Within DD-RSH-CAM, Ga on Mo's site in 2H-MoTe2 (P63/mmc) (remark: this charge state isn't settled) is found to have a distance from the Ga atom to its nearest neighbour, Te (charge +1) of 2.69 Å, a displacement of the Ga atom from the lattice site (charge +1) of 1.06 Å, a distance from the Ga atom to its nearest neighbour, Te (charge 0) of 2.67 Å, a displacement of the Ga atom from the lattice site (charge 0) of 1.10 Å, a distance from the Ga atom to its nearest neighbour, Te (charge -1) of 2.76 Å and a displacement of the Ga atom from the lattice site (charge -1) of 0.10 Å.